Computed values

With GGA-PBEsol, we obtain for Hf0.5Zr0.5O2, polar orthorhombic phase (Pca21) ((101) thin film, in-plane biaxial strain +2%, one Hf16Zr16O64 quasirandom supercell, homogeneous ferroelectric switching along the Pbcm path in which O²⁻ penetrates the cation planes) (remark: not checked against measurements) a switching barrier of 182.5 meV per formula unit and a spontaneous polarization (half the charge switched along c) of 70.1 μC/cm².

With r²SCAN, we obtain for wurtzite AlN co-doped with Sr (4.17% of cation sites) and Ge (4.17% of cation sites) (stress-free, single Al44Sr2Ge2N48 special quasirandom structure, lowest-barrier path found without constraints for polarization reversal in 48 formula units) (remark: not checked against measurements) a switching barrier of 83.5 meV per formula unit.